Computed values

Formula	Symmetry	Theory	Result	lab value
LiPt₃O₆	Cmmm	DFT-r2SCAN	crystal density 10.16 g/cc; cohesive energy 4.43 eV per atom; DOS(EF) 0.194 per eV per atom	-
layered LiRhO₂	-	DFT-r2SCAN	crystal density 6.27 g/cc; energy above the convex hull of competing phases -15 meV/atom; cohesive energy 4.60 eV per atom	-
Ba₃Pd₂S	Cmmm	DFT-r2SCAN	crystal density 5.64 g/cc; cohesive energy 4.03 eV per atom; DOS(EF) 0.17 per eV per atom	-
Cd₂OSe	I-42d	DFT-r2SCAN	crystal density 6.16 g/cc; energy above the convex hull of competing phases 84 meV/atom; cohesive energy 2.80 eV per atom	-
AsSF	P2₁2₁2₁	r2SCAN+rVV10	crystal density 3.63 g/cc; energy above the convex hull of competing phases 55 meV/atom; cohesive energy 3.40 eV per atom	-
TiPdPb	P-4m2	DFT-r2SCAN	crystal density 9.76 g/cc; energy above the convex hull of competing phases 33 meV/atom; cohesive energy 4.22 eV per atom	-
ZnAl₄	I4/m	DFT-r2SCAN	crystal density 3.67 g/cc; energy above the convex hull of competing phases 29 meV/atom; cohesive energy 3.14 eV per atom; DOS(EF) 0.34 per eV per atom	-
Ni₅Si₃	Pbam	DFT-r2SCAN	crystal density 7.36 g/cc; cohesive energy 5.11 eV per atom; DOS(EF) 0.514 per eV per atom	-
C11b NbSi₂	-	DFT-r2SCAN	crystal density 5.64 g/cc; DOS(EF) 0.284 per eV per atom	NbSi2 (P6222): density 5.45 g/cm³ (pycnometric, pycnometry)
Sm₂O₃	Ia-3	DFT-r2SCAN	crystal density 7.09 g/cc; energy above the convex hull of competing phases -485 meV/atom	density 7310 kg/m³ (cubic)
InGa₃N₄	Cm	DFT-r2SCAN	crystal density 6.37 g/cc; energy above the convex hull of competing phases 55 meV/atom; cohesive energy 4.22 eV per atom	-
BiTiSbO6	P312	vdW-DF-cx	crystal density 6.69 g/cc; energy above the convex hull of competing phases 20 meV/atom	-
Be₃Sn₂P₄Se	I-4m2	DFT-r2SCAN	crystal density 3.98 g/cc; energy above the convex hull of competing phases 23 meV/atom; cohesive energy 3.80 eV per atom	-
Ti₄NbCN₄	R3m	DFT-r2SCAN	crystal density 5.93 g/cc; energy above the convex hull of competing phases 41 meV/atom; cohesive energy 6.83 eV per atom; DOS(EF) 0.41 per eV per atom	-
GaV4N3	P63/mmc	DFT (LDA)	crystal density 6.93 g/cc; energy above the convex hull of competing phases 74 meV/atom; DOS(EF) 0.51 per eV per atom	-
CaTaSi₄C₂N₅	Cmc2₁	DFT-r2SCAN	crystal density 4.91 g/cc; energy above the convex hull of competing phases 106 meV/atom; cohesive energy 6.24 eV per atom	-